formula; system; functional; result
SiBr2(NH2)2 + NH3 → SiBr(NH2)3 + HBr (gas-phase protonolysis); -; ωB97X-D3(BJ); "bond length r(Si–Br) (reactant 1, reacting bond) 2.22 Å; Mayer bond order of the reacting Si-Br bond in the first reactant 1.13; atomic charge of Si in the first reactant from Hirshfeld population analysis 0.38 e; internuclear distance of the reacting H–N bond in the second reactant 1.01 Å; Mayer bond order (MBO) of the reactive H–N bond in the second reactant 1.00"
transition state for the gas-phase ligand-exchange reaction WH3Br2 + SiH4 → WH4Br + SiH3Br; along the doublet reaction coordinate; ωB97X-D3(BJ); "incipient Si–Br bond distance 2.61 Å; Mayer's bond order for the nascent silicon-bromine bond 0.48"
SiBr4 + CH3C(O)OH → SiBr3OC(CH3)(O) + HBr (gas-phase protonolysis); -; ωB97X-D3(BJ); "bond length r(Si–Br) (reactant 1, reacting bond) 2.18 Å; Mayer bond order of the reacting Si-Br bond in the first reactant 1.26; atomic charge of Si in the first reactant from Hirshfeld population analysis 0.25 e; internuclear distance of the reacting H–O bond in the second reactant 0.97 Å; Mayer bond order (MBO) of the reactive H–O bond in the second reactant 0.95"
the transition state of the gas-phase ligand exchange TaH3Br2 + SiH4 → TaH4Br + SiH3Br; singlet path; ωB97X-D3(BJ); "incipient Si–Br bond distance 2.53 Å; Mayer's bond order for the nascent silicon-bromine bond 0.64"